Calculated properties

crystal, symmetry, functional, remark, electron effective mass m* [m₀]
NaLaHfZrO6, "F-43m, #216", LAK, doubtful, 2.91